According to MACE-MPA-0 (machine-learned potential), Sc4PdPt2Ga (R-3m) has a formation enthalpy of -1.0 eV atom⁻¹.

According to MACE-MPA-0 (machine-learned potential), InPdPtLa (No. 186) has a formation enthalpy of -0.9 eV atom⁻¹.

At the DFT-LDA level, BiInTlH (No. 156) shows a formation enthalpy of 0.1 eV atom⁻¹.

According to rev-vdW-DF2, IrTi₅ (No. 12) (remark: doubtful: it includes the strain energy of another functional's geometry) has a formation enthalpy of -0.4 eV atom⁻¹.

According to HSE06 hybrid DFT, Hf3Pd5 (P4/mmm) (remark: doubtful: it includes the strain energy of another functional's geometry) has a formation enthalpy of -1.0 eV atom⁻¹.

At the MS-B86bl level, HgPdZrMg (No. 216) shows a formation enthalpy of -0.5 eV atom⁻¹.

At the HSE06 hybrid DFT level, Ag₂Ta₃ (No. 139) (remark: doubtful: it includes the strain energy of another functional's geometry) shows a formation enthalpy of 0.1 eV atom⁻¹.

According to RPA@r2SCAN, Ag3Ge (Pm-3m) has a formation enthalpy of 0.2 eV atom⁻¹.

At the DFT (PBEsol) level, Cd₈SeTe₇ (No. 25) shows a formation enthalpy of -0.4 eV atom⁻¹.

According to r2SCAN+SOC, W2GaC (R3m) has a formation enthalpy of 0.1 eV atom⁻¹.

According to HSE06 hybrid DFT, Hf₄CN (No. 109) (remark: doubtful: it includes the strain energy of another functional's geometry) has a formation enthalpy of -1.0 eV atom⁻¹.

At the MS0 level, Sn₂WS₃Te₂Se (No. 8) (remark: doubtful: it includes the strain energy of another functional's geometry) shows a formation enthalpy of -0.2 eV atom⁻¹.